DFT results

Within r2SCAN+rVV10, BeP2(112) surface (I4_1/amd) is found to have a surface energy of 1.14 J/m².
Within DFT (PBEsol), AlHf3O(001) surface (Cmcm) is found to have a surface energy of 2.00 J/m².
Within r2SCAN+rVV10, BeCd2Te3(101) surface (Cc) is found to have a surface energy of 0.41 J/m².
Mn2Ge(10-10) surface (P6_3/mmc) was studied in r2SCAN meta-GGA, where its surface energy equals 1.32 J/m².
CaLiP(001) surface (Pnma) was studied in r2SCAN+U, where its surface energy equals 0.93 J/m².
Within r2SCAN meta-GGA, CdTm2Ge2(221) surface (P4/mbm) is found to have a surface energy of 1.23 J/m².
Within r2SCAN meta-GGA, rocksalt SrO(100) surface (Fm-3m) is found to have a surface energy of 0.62 J/m².
inverse spinel SnMg2O4(001) surface (Imma) was studied in r2SCAN meta-GGA, where its surface energy equals 1.40 J/m².